Calculations on V$_{2}$Os$_{3}$Si$_{2}$ (R3m) with r²SCAN yield a 3d-projected electron count per V site in the occupied bands of 3.8, a V 3d-band center vs. E$_{F}$ (occupied states) of -2.44 eV, a 5d-projected electron count per Os site in the occupied bands of 7.1, an Os 5d-band center vs. E$_{F}$ (occupied states) of -3.17 eV, a 3p-projected electron count per Si site in the occupied bands of 2.9 and a Si 3p-band center vs. E$_{F}$ (occupied states) of -4.29 eV. With r²SCAN, we obtain for MnTiNbSe$_{4}$ (P1) a 4p-projected electron count per Se site in the occupied bands of 4.6 and a Se 4p-band center vs. E$_{F}$ (occupied states) of -3.78 eV. With r²SCAN, we obtain for K2PbTe3O12 (R-3m) a 3p-projected electron count per K site in the occupied bands of 6.0, an occupied K 3p band center relative to the valence band maximum of -11.47 eV, a 6s-projected electron count per Pb site in the occupied bands of 0.9, an occupied Pb 6s band center relative to the valence band maximum of -7.06 eV, a 6p-projected electron count per Pb site in the occupied bands of 0.9 and an occupied Pb 6p band center relative to the valence band maximum of -3.77 eV. Calculations on SrNi$_{2}$As$_{2}$ (P4/nmm) with r²SCAN yield a 3d-projected electron count per Ni site in the occupied bands of 8.9, a Ni 3d-band center vs. E$_{F}$ (occupied states) of -1.89 eV, a 4s-projected electron count per As site in the occupied bands of 1.7, an As 4s-band center vs. E$_{F}$ (occupied states) of -11.50 eV, a 4p-projected electron count per As site in the occupied bands of 4.0 and an As 4p-band center vs. E$_{F}$ (occupied states) of -3.80 eV. Calculations on Na$_{3}$VS$_{4}$ (P$\bar{4}$2$_{1}$c) with r²SCAN yield a 3d-projected electron count per V site in the occupied bands of 3.7, an occupied V 3d band center relative to the valence band maximum of -2.31 eV, a 3p-projected electron count per S site in the occupied bands of 4.8 and an occupied S 3p band center relative to the valence band maximum of -1.74 eV. With r²SCAN, we obtain for ScZrIrAg (F$\bar{4}$3m) a 3d-projected electron count per Sc site in the occupied bands of 1.8, a Sc 3d-band center vs. E$_{F}$ (occupied states) of -2.50 eV, a 4d-projected electron count per Zr site in the occupied bands of 3.1, a Zr 4d-band center vs. E$_{F}$ (occupied states) of -2.57 eV, a 5d-projected electron count per Ir site in the occupied bands of 8.0 and an Ir 5d-band center vs. E$_{F}$ (occupied states) of -3.05 eV. With r²SCAN, we obtain for Ti$_{6}$Pt$_{7}$Al$_{16}$ (Fm$\bar{3}$m) a 3d-projected electron count per Ti site in the occupied bands of 2.9, a Ti 3d-band center vs. E$_{F}$ (occupied states) of -1.51 eV, a 5d-projected electron count per Pt site in the occupied bands of 9.0, a Pt 5d-band center vs. E$_{F}$ (occupied states) of -5.01 eV, a 3p-projected electron count per Al site in the occupied bands of 2.3 and an Al 3p-band center vs. E$_{F}$ (occupied states) of -4.31 eV. With r²SCAN, we obtain for Y$_{3}$Mg$_{2}$Au$_{4}$ (Amm2) a 4d-projected electron count per Y site in the occupied bands of 2.2, an Y 4d-band center vs. E$_{F}$ (occupied states) of -2.34 eV, a 5d-projected electron count per Au site in the occupied bands of 9.6 and an Au 5d-band center vs. E$_{F}$ (occupied states) of -5.07 eV. Calculations on MnAsO$_{4}$ (Cmmm) with r2SCAN+U yield a 3d-projected electron count per Mn site in the occupied bands of 4.9, an occupied Mn 3d band center relative to the valence band maximum of -3.31 eV, a 4s-projected electron count per As site in the occupied bands of 0.7, an occupied As 4s band center relative to the valence band maximum of -10.40 eV, a 4p-projected electron count per As site in the occupied bands of 1.2 and an occupied As 4p band center relative to the valence band maximum of -6.24 eV. Calculations on YPd$_{7}$Sb$_{2}$ (I4/mmm) with r²SCAN yield a 5p-projected electron count per Sb site in the occupied bands of 3.3 and a Sb 5p-band center vs. E$_{F}$ (occupied states) of -4.27 eV. With r²SCAN, we obtain for LaY$_{2}$In$_{2}$ (P4/mbm) a 5s-projected electron count per In site in the occupied bands of 1.2, an In 5s-band center vs. E$_{F}$ (occupied states) of -5.54 eV, a 5p-projected electron count per In site in the occupied bands of 2.3 and an In 5p-band center vs. E$_{F}$ (occupied states) of -1.68 eV. Calculations on CuScGeSe3 (Cmcm) with r²SCAN yield a 4p-projected electron count per Se site in the occupied bands of 4.6 and an occupied Se 4p band center relative to the valence band maximum of -3.23 eV. Calculations on Ag$_{2}$CdSnTe$_{4}$ (I$\bar{4}$2m) with r2SCAN+rVV10 yield a 4d-projected electron count per Ag site in the occupied bands of 9.9, an occupied Ag 4d band center relative to the valence band maximum of -4.00 eV, a 4d-projected electron count per Cd site in the occupied bands of 10, an occupied Cd 4d band center relative to the valence band maximum of -8.84 eV, a 5s-projected electron count per Sn site in the occupied bands of 1.4 and an occupied Sn 5s band center relative to the valence band maximum of -8.30 eV. Calculations on Rb$_{3}$ZnNi$_{2}$F$_{9}$ (P$\bar{3}$m1) with r2SCAN+U yield a 4p-projected electron count per Rb site in the occupied bands of 6.0, an occupied Rb 4p band center relative to the valence band maximum of -7.18 eV, a 3d-projected electron count per Zn site in the occupied bands of 10, an occupied Zn 3d band center relative to the valence band maximum of -3.05 eV, a 3d-projected electron count per Ni site in the occupied bands of 8.1 and an occupied Ni 3d band center relative to the valence band maximum of -1.44 eV. Calculations on SrFeO3 (C2/m) with r2SCAN+U yield a 3d-projected electron count per Fe site in the occupied bands of 5.6, a Fe 3d-band center vs. E$_{F}$ (occupied states) of -6.20 eV, a 2p-projected electron count per O site in the occupied bands of 5.1 and an O 2p-band center vs. E$_{F}$ (occupied states) of -2.97 eV. Calculations on RhAsS (Pca2$_{1}$) with r²SCAN yield a 3p-projected electron count per S site in the occupied bands of 4.4 and an occupied S 3p band center relative to the valence band maximum of -3.91 eV. Calculations on SrRuIr$_{2}$Ga$_{4}$ (R$\bar{3}$m) with r²SCAN yield a 4d-projected electron count per Ru site in the occupied bands of 7.5, a Ru 4d-band center vs. E$_{F}$ (occupied states) of -2.24 eV, a 5d-projected electron count per Ir site in the occupied bands of 8.1, an Ir 5d-band center vs. E$_{F}$ (occupied states) of -2.61 eV, a 4s-projected electron count per Ga site in the occupied bands of 1.1 and a Ga 4s-band center vs. E$_{F}$ (occupied states) of -6.92 eV. With r2SCAN+rVV10, we obtain for CaY$_{2}$Te$_{4}$ (Cmcm) a 4d-projected electron count per Y site in the occupied bands of 1.8, a 5s-projected electron count per Te site in the occupied bands of 1.7, an occupied Te 5s band center relative to the valence band maximum of -10.60 eV, a 5p-projected electron count per Te site in the occupied bands of 4.8 and an occupied Te 5p band center relative to the valence band maximum of -2.16 eV. Calculations on La$_{3}$Ni$_{4}$Al$_{7}$ (C2/m) with r²SCAN yield a 5d-projected electron count per La site in the occupied bands of 2.5, a La 5d-band center vs. E$_{F}$ (occupied states) of -2.45 eV, a 4f-projected electron count per La site in the occupied bands of 0.2, a La 4f-band center vs. E$_{F}$ (occupied states) of -1.61 eV, a 3d-projected electron count per Ni site in the occupied bands of 8.9 and a Ni 3d-band center vs. E$_{F}$ (occupied states) of -1.94 eV. Calculations on TiCoGe$_{2}$ (Pbam) with r²SCAN yield a 4p-projected electron count per Ge site in the occupied bands of 2.9 and a Ge 4p-band center vs. E$_{F}$ (occupied states) of -4.11 eV. Calculations on Y$_{5}$Zr$_{3}$ (Cmmm) with r²SCAN yield a 4d-projected electron count per Y site in the occupied bands of 2.1, an Y 4d-band center vs. E$_{F}$ (occupied states) of -1.10 eV, a 4d-projected electron count per Zr site in the occupied bands of 3.0 and a Zr 4d-band center vs. E$_{F}$ (occupied states) of -0.98 eV. Calculations on NaTiVTe4 (P1) with r2SCAN+rVV10 yield a 3d-projected electron count per Ti site in the occupied bands of 2.8, a Ti 3d-band center vs. E$_{F}$ (occupied states) of -2.37 eV, a 3d-projected electron count per V site in the occupied bands of 3.8, a V 3d-band center vs. E$_{F}$ (occupied states) of -1.49 eV, a 5s-projected electron count per Te site in the occupied bands of 1.8 and a Te 5s-band center vs. E$_{F}$ (occupied states) of -11.14 eV. With r2SCAN+rVV10, we obtain for Bi$_{4}$As$_{2}$Se$_{3}$ (P$\bar{3}$m1) a 6s-projected electron count per Bi site in the occupied bands of 1.9, an occupied Bi 6s band center relative to the valence band maximum of -10.56 eV, a 6p-projected electron count per Bi site in the occupied bands of 2.5, a 4s-projected electron count per As site in the occupied bands of 1.7, an occupied As 4s band center relative to the valence band maximum of -10.26 eV and a 4p-projected electron count per As site in the occupied bands of 3.8. Calculations on SrPuH$_{2}$Cl$_{8}$ (C2/m) with r2SCAN+rVV10 yield a 6d-projected electron count per Pu site in the occupied bands of 2.2, a 5f-projected electron count per Pu site in the occupied bands of 4.9, an occupied Pu 5f band center relative to the valence band maximum of -1.09 eV, a 1s-projected electron count per H site in the occupied bands of 0.4, an occupied H 1s band center relative to the valence band maximum of -5.66 eV and a 3p-projected electron count per Cl site in the occupied bands of 5.4.